Co4GaAlSn2 (Pmmm) was studied in r2SCAN, where its mean density of states in a window of roughly ±0.4 eV centred on E<sub>F</sub> equals 0.310 states/eV per atom, its spin polarization around the Fermi energy equals 12.56 %, its highest Γ-point phonon frequency of the simulation cell equals 301.1 cm^-1 and its highest spin magnetic moment among all atomic sites equals 0.889 μB.
VAu5 (P2/m) (+1.5% biaxial strain in the (001) plane, other dimensions held) was studied in r2SCAN, where its mean density of states in a window of roughly ±0.4 eV centred on E<sub>F</sub> equals 0.472 states/eV per atom, its highest Γ-point phonon frequency of the simulation cell equals 176.1 cm^-1, its highest spin magnetic moment among all atomic sites equals 2.701 μB, its strain energy per atom equals 6.851 meV/atom and its average in-plane stress (tensile positive) equals 4.134 GPa.
PtAl (P4/nmm) was studied in LDA, where its mean density of states in a window of roughly ±0.4 eV centred on E<sub>F</sub> equals 0.278 states/eV per atom.
NiSrO<sub>3</sub> (#221) was studied in PBEsol+U, where its mean density of states in a window of roughly ±0.4 eV centred on E<sub>F</sub> equals 0.531 states/eV per atom and its highest spin magnetic moment among all atomic sites equals 1.130 μB.
CaAu2Si2 (Fmmm) was studied in HSE06, where its mean density of states in a window of roughly ±0.4 eV centred on E<sub>F</sub> equals 0.244 states/eV per atom.
ordered AlGeSe<sub>1.5</sub>S<sub>0.5</sub> (#42) was studied in LDA, where its mean density of states in a window of roughly ±0.4 eV centred on E<sub>F</sub> equals 0.222 states/eV per atom.
Within optB88-vdW, BiZn<sub>5</sub>Ba<sub>4</sub> (#12) is found to have a mean density of states in a window of roughly ±0.4 eV centred on E<sub>F</sub> of 0.789 states/eV per atom.
GaIr<sub>2</sub>Hf (#69) was studied in LDA, where its mean density of states in a window of roughly ±0.4 eV centred on E<sub>F</sub> equals 0.234 states/eV per atom.